Cl in the Σ = 5 (310) symmetric tilt boundary of fcc Cu, tilt axis [001], substituting for Cu, 4.95 solute atoms per nm²; LAK + Landauer transport (remark: the same calculation in r2SCAN missed its lab check on pure metals' clean boundaries; the solute changed the boundary's structure); RA_doped − RA_clean 0.774 fΩ m²; ASR (area-specific resistance) 0.931 fΩ m²; mean electron reflection probability 51.5 %; Landauer G/A 0.5532 ×10¹⁵ S/m²
H at the (20-21)[1-210] symmetric tilt grain boundary in hcp Ru, interstitial, 4.18 solute atoms per nm²; LAK + Landauer transport (remark: the same calculation in r2SCAN missed its lab check on pure metals' clean boundaries; may not be converged); RA_doped − RA_clean 0.019 fΩ m²; ASR (area-specific resistance) 0.486 fΩ m²; mean electron reflection probability 42.2 %; Landauer G/A 0.8699 ×10¹⁵ S/m²
interstitial H at the Σ7 (321)[-111] symmetric tilt grain boundary in CsCl-type NiAl, 3.26 solute atoms per nm²; LAK + Landauer transport (remark: the same calculation in r2SCAN missed its lab check on pure metals' clean boundaries; may not be converged); RA_doped − RA_clean -0.141 fΩ m²; ASR (area-specific resistance) 0.650 fΩ m²; mean electron reflection probability 40.4 %; Landauer G/A 0.6220 ×10¹⁵ S/m²
Mn impurity at the bcc Mo Σ9 (114)[1-10] symmetric tilt GB, substituting for Mo, 4.75 solute atoms per nm²; r2SCAN + Landauer transport (remark: this method missed its lab check on pure metals' clean boundaries; what a magnetic solute adds depends strongly on the functional; the functionals differ on the solute's moment; may not be converged); RA_doped − RA_clean 0.006 fΩ m²; ASR (area-specific resistance) 0.897 fΩ m²; mean electron reflection probability 52.4 %; Landauer G/A 0.5847 ×10¹⁵ S/m²
CsCl-type RuAl Σ75 (3 -4 0)/(2 -11 10) asymmetric grain boundary (θ = 52.2°) with O solute atoms, lowest arrangement found, 4.5 solute atoms per nm²; r2SCAN + Landauer transport (remark: this method missed its lab check on pure metals' clean boundaries; the solute changed the boundary's structure; a lower structure may exist; without spin, though a magnetic state lies lower); RA_doped − RA_clean 0.77 fΩ m²; ASR (area-specific resistance) 2.11 fΩ m²; average reflection probability R for electrons incident from the (3 -4 0) grain 74.1 %; average reflection probability R for electrons incident from the (2 -11 10) grain 74.2 %; Landauer G/A 0.3520 ×10¹⁵ S/m²
O at the Σ7(321)[-111] symmetric tilt GB in fcc Rh, interstitial, 1.23 solute atoms per nm²; r2SCAN + Landauer transport (remark: this method missed its lab check on pure metals' clean boundaries; may not be converged); RA_doped − RA_clean -0.025 fΩ m²; ASR (area-specific resistance) 0.478 fΩ m²; mean electron reflection probability 52.5 %; Landauer G/A 1.098 ×10¹⁵ S/m²